Simulation summary

Compound	Space group	System	Theory	Remark	Result
LiMoC2	R-3m	(11-20) surface, 9.2 Å film	GGA-PBEsol	-	WF 4.59 eV
α-ThSi2-type LaSi2	I41/amd	(100) surface, 4.3 Å film	GGA-PBEsol	-	WF 3.01 eV
rock-salt zirconium carbide	Fm-3m, #225	-	LAK	-	density of states within about 0.4 eV of the Fermi energy 0.133 states/eV per atom
Ge2Si3C3Sn2	R3m	(11-20) surface, 3.6 Å film	GGA-PBE	-	electron affinity (EA) 4.03 eV
rhombohedral LaYAl2O6	R32, #155	-	HSE06@PBE	-	calculated band gap 6.65 eV
Nb3SbO10	Cm	-	GGA-PBEsol	doubtful	electron effective mass m* 1.53 m₀
ZrSnSe4	P2/m	sheet, 1 layer	PET-OMat-S (machine-learned potential)	doubtful: it includes the strain energy of another functional's geometry	heat of formation -0.80 eV/atom
monoclinic IrCo6	C2/m, #12	-	GGA-PBEsol	-	cell parameter a 8.271 Å; length of lattice vector b 2.530 Å; lattice parameter c 7.381 Å; density 11.78 g/cm³; average nearest-neighbor distance 2.440 Å; ∠(a, c) of the conventional cell 95.03 deg